Simulation summary

| formula | case | theory | remark | result |
|---|---|---|---|---|
| InP:C (F-43m, N_C = 7.3×10²⁰ cm⁻³, 3.7% of P sites) | periodic array of neutral dopants, at the undoped r2SCAN+rVV10 lattice, no spin-orbit coupling | r²SCAN | not checked against measurements | Fermi level depth below the valence band maximum (undoped host, rigid-band approximation, same hole concentration) 0.196 eV; DOS at the Fermi level in the rigid-band approximation (undoped host, same hole density) 5.7e+21 per eV per cm³ |
| 2H-WS$_{2}$ (space group P63/mmc) with N replacing 1.56% of the S atoms (5.7×10²⁰ cm⁻³) | bulk layered crystal, periodic array of neutral dopants, at the undoped r2SCAN+rVV10 lattice, no spin-orbit coupling | r2SCAN on r2SCAN+rVV10 geometries | not checked against measurements | VBM position above E$_{F}$ in the charged, jellium-compensated undoped cell with the same hole count 0.356 eV |
| InAs:C (F-43m, N_C = 5.6×10²⁰ cm⁻³, 3.12% of As sites) | periodic array of neutral dopants, at the undoped r2SCAN+rVV10 lattice, no spin-orbit coupling | HSE06 on r2SCAN geometries | not checked against measurements | VBM position above E$_{F}$ in the charged, jellium-compensated undoped cell with the same hole count 0.193 eV |
| InAs:Zn (F-43m, N_Zn = 6.6×10²⁰ cm⁻³, 3.7% of In sites) | periodic array of neutral dopants, at the undoped r2SCAN+rVV10 lattice, no spin-orbit coupling | LAK on r2SCAN geometries | not checked against measurements | E$_{V}$ − E$_{F}$ 0.192 eV; E$_{CBM}$ − E$_{F}$ 0.776 eV |